Simulation summary

* cubic Zn₃CdTe₄ (P-43m, #215): PET-OMat-S+D3(BJ) (machine-learned potential) energy of mixing from CdTe and ZnTe in the F-43m structure 8.350 meV/atom
* tetragonal ZnCdTe₂ (P-4m2, #115): Hartree-Fock (remark: doubtful: it includes the strain energy of another functional's geometry) energy of mixing from CdTe and ZnTe in the F-43m structure 10.26 meV/atom